Computed values

| compound | space group | functional | theoretical Eg [eV] |
|---|---|---|---|
| HfRuC (hafnium ruthenium carbide) | P-62m, no. 189 | MS0 | 0.00 |